Calculated properties

Compound  Symmetry  Functional  Result
Sc3Mg2Ru  P4/mmm, no. 123  r2SCAN meta-GGA  unscreened Drude plasma energy 3.25 eV; smallest principal Drude plasma energy ħω_p 2.88 eV; lowest-energy plasmon 12.14 eV; −Re(ε)/Im(ε) at a wavelength of 633 nm 0.18; solar absorptivity of the opaque material 43 %; visible light transmittance of a 10 nm film 29 %
HfRh4Zn2Ga  P4/mmm, no. 123  r2SCAN meta-GGA  unscreened Drude plasma energy 3.87 eV; lowest-energy plasmon 14.32 eV; solar absorptivity of the opaque material 48 %; visible light transmittance of a 10 nm film 22 %; hyperbolic bandwidth 0.00 eV; mean ε2 over 800–2500 nm (interband only, no Drude term) 24
Hf6Ga2B  P-62m  r2SCAN meta-GGA  unscreened Drude plasma energy 3.39 eV; smallest principal Drude plasma energy ħω_p 1.88 eV; lowest-energy plasmon 18.64 eV; solar absorptivity of the opaque material 46 %; visible light transmittance of a 10 nm film 23 %; hyperbolic bandwidth 0.00 eV
La2Rh4PdAs3  P-4m2, no. 115  r2SCAN meta-GGA  unscreened Drude plasma energy 2.85 eV; smallest principal Drude plasma energy ħω_p 2.19 eV; lowest-energy plasmon 14.00 eV; solar absorptivity of the opaque material 47 %; visible light transmittance of a 10 nm film 28 %; hyperbolic bandwidth 0.00 eV